Computed values

HISS run on Ga3-coordinated Se that takes the place of an N dangling-bond atom near the interface of SiO2 deposited on polar-face GaN, 1.1 Å into the GaN from interface 2, the N face, (000-1), of GaN against SiO2 (remark: one site in one model; the same calculation in HSE06 missed its lab check) finished: +1/0 CTL relative to the GaN VBM = 0.53 eV